tetragonal Ga₂BAs₃ (space group I4̄m2), under biaxial strain of +3% in the (001) plane, other dimensions fixed / MS-PBEl / energy relative to the unstrained cell: 19.90 meV/atom / mean in-plane stress, positive in tension: 4.866 GPa
monoclinic CsRbLiSb (space group P2₁/m) / HSE06 / calculated band gap: 1.49 eV
triclinic SrCl₄ (space group P1̄) / HLE16 (remark: doubtful) / electron effective mass: 3.32 electron masses
SrRhNi (space group Imma) / HISS / density of states within about 0.2 eV of the Fermi level: 0.458 states/eV per atom
monoclinic PbHg₄S₃Se₂ (space group C2/m) / PET-MAD-S 1.6 (machine-learned potential) / lowest optical phonon at the zone centre (negative if imaginary): -140.6 cm⁻¹
monoclinic Cu₂CdSiSSe₃ (space group Cm), -0.8% [100] uniaxial strain / TM / volume: 21.1 Å³ per atom
triclinic In₃Ga₃SeS₂Te₃ (space group P1) / HSE06+D3 / calculated band gap: 1.31 eV
Na4H4TeS3 (space group Cm) / LDA / hole mass (harmonic mean over directions): 0.957 m_e